Q: What does r2SCAN+D3(BJ) give for InB7P6As2 (space group P3m1) (-0.8% biaxial strain in the (0001) plane)?
A: The strain normal to the (0001) plane is 0.108 %.

Q: What does r²SCAN give for InBiS2 (space group R-3m) (+2.4% biaxial strain in the (0001) plane)?
A: The strain normal to the (0001) plane is -0.732 %.

Task: estimate the r²SCAN result for Zn₃HgS₃Te (space group R3m, rhombohedral) (-1.6% biaxial strain in the (0001) plane).
Answer: strain normal to the (0001) plane 1.017 %

Q: What does r2SCAN+D3(BJ) give for Ti₃S₄Te₂ (space group P-3m1, trigonal) (-2.25% biaxial strain in the (0001) plane)?
A: The strain normal to the (0001) plane is 1.167 %.

Q: What does r²SCAN give for Al₃Ti₆C₂N (space group P6₃22, hexagonal) (+1.5% biaxial strain in the (0001) plane)?
A: The strain normal to the (0001) plane is -0.711 %.

Q: What does HSE give for CaMg5As4 (space group P-3m1) (+2% biaxial strain in the (0001) plane)?
A: The strain normal to the (0001) plane is -1.149 %.

Task: estimate the GGA-PBEsol result for Fe2Mn3Pt (space group P-3m1) (-1.2% biaxial strain in the (0001) plane).
Answer: strain normal to the (0001) plane 0.774 %

Q: What does r²SCAN give for zeta′-SnAu₅ (+3% biaxial strain in the (0001) plane)?
A: The strain normal to the (0001) plane is -3.675 %.

Task: estimate the HSE result for KNaBeGeCl6 (space group R3) (-2% biaxial strain in the (0001) plane).
Answer: strain normal to the (0001) plane 3.002 %

Task: estimate the r2SCAN+D3(BJ) result for AlGa₇Te₃Se₅ (space group P3m1, trigonal) (-1.5% biaxial strain in the (0001) plane).
Answer: strain normal to the (0001) plane 0.914 %

Task: estimate the r²SCAN result for Y6NbSe12 (space group R-3) (-3% biaxial strain in the (0001) plane).
Answer: strain normal to the (0001) plane 3.318 %

Q: What does r²SCAN give for Pb3CdSnTe5 (space group R3m) (-0.8% biaxial strain in the (0001) plane)?
A: The strain normal to the (0001) plane is 0.809 %.

Task: estimate the HSE06+D3 result for GaInSSe (space group R3m, rhombohedral) (+1.6% biaxial strain in the (0001) plane).
Answer: strain normal to the (0001) plane -0.835 %

Task: estimate the HSE result for Al₄ZnAs₄S (space group R3m, rhombohedral) (-3.6% biaxial strain in the (0001) plane).
Answer: strain normal to the (0001) plane 1.953 %

Task: estimate the r2SCAN+rVV10 result for CdZnSn₂Te₄ (space group P3m1, trigonal) (+2% biaxial strain in the (0001) plane).
Answer: strain normal to the (0001) plane -1.167 %

Q: What does r²SCAN give for B₅PAs₃Sb (space group R3m, rhombohedral) (-0.5% biaxial strain in the (0001) plane)?
A: The strain normal to the (0001) plane is 0.111 %.